Computed values

With PBEsol on HSE06 geometries, we obtain for the In(Hf) defect in monoclinic HfO₂ (charge +1, spin 1, about C1 symmetry, nucleus: O with 2 Hf at 2.14 to 2.29 Å and 1 In at 2.21 Å, with the most spin) (remark: a lower, rearranged state exists) an isotropic hyperfine parameter a for ¹⁷O of -10.1 MHz, a ¹⁷O anisotropic HFCC A_aniso (A∥ = A_iso + 2A_aniso) of -33.1 MHz, a ¹⁷O nuclear quadrupole coupling e²Qq/h of -6.23 MHz and an atomic spin population (Voronoi partitioning) of 0.512 electrons. With PBEsol on HSE06 geometries, we obtain for the N(O)-Fᵢ associate in alpha-quartz SiO₂ (P3₂21) (charge +1, spin 1/2, about C1 symmetry, nucleus: O with 2 Si at 1.58 to 1.64 Å, 2.68 Å from the atom with the most spin) an isotropic hyperfine parameter a for ¹⁷O of -1.43 MHz, a ¹⁷O anisotropic HFCC A_aniso (A∥ = A_iso + 2A_aniso) of -5.71 MHz, a ¹⁷O nuclear quadrupole coupling e²Qq/h of -5.15 MHz and an atomic spin population (Voronoi partitioning) of 0.032 electrons. Calculations on the Au(Zn) defect in wurtzite ZnO (P6₃mc) (charge 0, spin 1/2, about Cs symmetry, nucleus: O with 4 Zn at 1.97 to 2.00 Å, 5.31 Å from the atom with the most spin) with PBEsol on HSE06 geometries (remark: rough, as it's sensitive to the k-mesh) yield an isotropic hyperfine parameter a for ¹⁷O of -7.84 MHz and a ¹⁷O anisotropic HFCC A_aniso (A∥ = A_iso + 2A_aniso) of -1.83 MHz. Calculations on the Fᵢ-Hᵢ associate in baddeleyite (ZrO₂) (charge +1, spin 1/2, about C1 symmetry, nucleus: O with 1 F at 2.14 Å, 3 Zr at 2.19 to 2.23 Å and 1 O at 2.25 Å, with the most spin) with DD-PBE0 on HSE06 geometries yield an isotropic hyperfine parameter a for ¹⁷O of -58.2 MHz, a ¹⁷O anisotropic HFCC A_aniso (A∥ = A_iso + 2A_aniso) of -114 MHz, a ¹⁷O nuclear quadrupole coupling e²Qq/h of -11.4 MHz and an atomic spin population (Voronoi partitioning) of 0.711 electrons. Calculations on the C(O)-Vac(O) associate in ZrHfO₄ (Pc) (polar orthorhombic phase, Hf and Zr in alternate (001) planes, charge -1, spin 1/2, on the O site with 1 Hf and 2 Zr at a mean 2.11 Å and the O site with 2 Hf and 2 Zr at a mean 2.19 Å, about C1 symmetry, nucleus: O with 2 Hf at 2.03 to 2.12 Å and 1 Zr at 2.17 Å, 3.19 Å from the atom with the most spin) with DFT-HSE06 (remark: this charge is never the stable one) yield an isotropic hyperfine parameter a for ¹⁷O of -14.1 MHz, a ¹⁷O anisotropic HFCC A_aniso (A∥ = A_iso + 2A_aniso) of -3.49 MHz, a ¹⁷O nuclear quadrupole coupling e²Qq/h of 1.46 MHz, a quadrupolar asymmetry parameter ηQ of 0.69, an atomic spin population (Voronoi partitioning) of 0.045 electrons and a l = 0 projected spin population in the atom's PAW sphere of 0.002 electrons. With DD-PBE0 on HSE06 geometries, we obtain for the Vac(O)-Vac(Ti) associate in rutile TiO₂ (charge -1, spin 1/2, about C1 symmetry, nucleus: O with 3 Ti at 1.95 to 1.98 Å, 2.45 Å from the atom with the most spin) (remark: this charge is never the stable one) an isotropic hyperfine parameter a for ¹⁷O of -21.0 MHz, a ¹⁷O anisotropic HFCC A_aniso (A∥ = A_iso + 2A_aniso) of -21.6 MHz, a ¹⁷O nuclear quadrupole coupling e²Qq/h of 1.58 MHz and an atomic spin population (Voronoi partitioning) of 0.130 electrons. Calculations on the Vac(O) defect in theta-Al₂O₃ (C2/m) (charge +1, spin 1/2, on the O site with 3 Al at a mean 1.83 Å, about Cs symmetry, nucleus: O with 3 Al at 1.76 to 1.84 Å, 3.42 Å from the atom with the most spin, mean of 2 alike) with DD-PBE0 on HSE06 geometries (remark: this charge is never the stable one) yield an isotropic hyperfine parameter a for ¹⁷O of -15.9 MHz, a ¹⁷O anisotropic HFCC A_aniso (A∥ = A_iso + 2A_aniso) of -2.79 MHz, a ¹⁷O nuclear quadrupole coupling e²Qq/h of 4.28 MHz and an atomic spin population (Voronoi partitioning) of 0.025 electrons. Calculations on the N(O)-Si(Ga) associate in ZnGaInO₄ (P2/m) (Ga and Zn ordered in rows, charge +1, spin 1/2, on the O site with 2 Ga and 2 Zn at a mean 2.03 Å, about C1 symmetry, nucleus: O with 1 Ga at 1.85 Å and 2 Zn at 1.95 to 1.96 Å, 2.67 Å from the atom with the most spin) with PBEsol on HSE06 geometries yield an isotropic hyperfine parameter a for ¹⁷O of -26.1 MHz, a ¹⁷O anisotropic HFCC A_aniso (A∥ = A_iso + 2A_aniso) of -13.3 MHz, a ¹⁷O nuclear quadrupole coupling e²Qq/h of 3.40 MHz and an atomic spin population (Voronoi partitioning) of 0.082 electrons.